{"compound": "Sn6H16O4P2", "space_group": "P-1", "system": "+1.5% biaxial strain in the (100) plane", "method": "optB88-vdW", "hole mass (harmonic mean over directions) [m_e]": 1.401}
{"compound": "CsKNa2Cd4P4", "space_group": "I4mm", "method": "WC", "remark": "doubtful: the gap is so narrow that the bands may be inverted", "hole mass (harmonic mean over directions) [m_e]": 0.526}
{"compound": "KInMo2O8", "space_group": "P-3m1", "method": "r2SCAN-L", "remark": "doubtful", "hole mass (harmonic mean over directions) [m_e]": 3.064}
{"compound": "Sr10N4SeS3", "space_group": "P1", "system": "(010) in-plane biaxial strain of -1%", "method": "PBEsol", "hole mass (harmonic mean over directions) [m_e]": 1.795, "energy relative to the unstrained cell [meV/atom]": 1.638, "mean in-plane stress, positive in tension [GPa]": -1.076}
{"compound": "SrLa2SnO6", "space_group": "R-3", "method": "SG4", "hole mass (harmonic mean over directions) [m_e]": 1.199, "shear modulus (Hill average) [GPa]": 47.73, "Young's modulus (Hill average) [GPa]": 122.3, "elastic constant C11 [GPa]": 201.4, "elastic constant C12 [GPa]": 89.98}
{"compound": "Cs2SiH6", "space_group": "Fm-3m", "system": "+2% [001] uniaxial strain, lateral dimensions fixed", "method": "PBEsol", "remark": "doubtful", "hole mass (harmonic mean over directions) [m_e]": 1.657}
{"compound": "C6H4N2O4", "space_group": "P21/c", "system": "at 4.5 gigapascals", "method": "r2SCAN+D4", "remark": "doubtful", "hole mass (harmonic mean over directions) [m_e]": 2.339}
{"compound": "Sc2Si4O11", "space_group": "P-1", "system": "ε_[100] = +0.8%, uniaxial", "method": "r2SCAN+D3(BJ)", "remark": "doubtful", "hole mass (harmonic mean over directions) [m_e]": 5.720}
{"compound": "La2S2HF", "space_group": "P-6m2", "system": "keeping the La2Se2HF lattice", "method": "rSCAN", "hole mass (harmonic mean over directions) [m_e]": 1.101}
{"compound": "Mg2Al2CdS6", "space_group": "C2/m", "method": "BEEF-vdW", "hole mass (harmonic mean over directions) [m_e]": 0.717}
{"compound": "PbHgSe2", "space_group": "Pmc21", "method": "LDA", "hole mass (harmonic mean over directions) [m_e]": 0.561}
{"compound": "Sr2CaSn3O9", "space_group": "Pm", "method": "r2SCAN", "hole mass (harmonic mean over directions) [m_e]": 2.202}
{"compound": "RbKCdO2", "space_group": "I4mm", "system": "(001) in-plane biaxial strain of +3%", "method": "mBEEF", "remark": "doubtful", "hole mass (harmonic mean over directions) [m_e]": 2.872}
{"compound": "Ge6SnSi3C6", "space_group": "Pm", "system": "+2% biaxial (001) strain at constant perpendicular cell length", "method": "TASK", "hole mass (harmonic mean over directions) [m_e]": 0.334}
{"compound": "NiIn2SnO6", "space_group": "R3", "method": "r2SCAN", "remark": "doubtful", "hole mass (harmonic mean over directions) [m_e]": 2.300}
{"compound": "Rb2LiAuH6", "space_group": "I4/mmm", "system": "+1% uniaxial strain along [100], other dimensions held", "method": "PBEsol+D3", "remark": "doubtful", "hole mass (harmonic mean over directions) [m_e]": 0.830}
{"compound": "HAlTeO5", "space_group": "C2/c", "method": "r2SCAN", "remark": "doubtful", "hole mass (harmonic mean over directions) [m_e]": 3.603}
{"compound": "Cs3AgH4", "space_group": "Imm2", "method": "HLE16", "remark": "doubtful", "hole mass (harmonic mean over directions) [m_e]": 1.783}
{"compound": "CaSO", "space_group": "Imm2", "method": "r2SCAN", "hole mass (harmonic mean over directions) [m_e]": 1.220}
{"compound": "BiSbS3", "system": "two-dimensional crystal", "method": "r2SCAN+rVV10", "hole mass (harmonic mean over directions) [m_e]": 0.741}
{"compound": "CdTiSO6", "space_group": "P-31c", "method": "PBEsol", "hole mass (harmonic mean over directions) [m_e]": 1.475, "shear modulus (Hill average) [GPa]": 56.80, "Young's modulus (Hill average) [GPa]": 150.6, "elastic constant C11 [GPa]": 309.3, "elastic constant C12 [GPa]": 173.0}
{"compound": "C22H14N2", "space_group": "P21/c", "system": "at 1 gigapascals", "method": "HSE06+D3", "remark": "doubtful", "hole mass (harmonic mean over directions) [m_e]": 2.106}
{"compound": "BaSrScFeO6", "space_group": "F-43m", "method": "TASK", "remark": "not the ground state; doubtful", "hole mass (harmonic mean over directions) [m_e]": 1.294}
{"compound": "Hg2NI", "space_group": "P63/mmc", "system": "on the lattice of Hg2NBr", "method": "PBEsol", "hole mass (harmonic mean over directions) [m_e]": 0.521}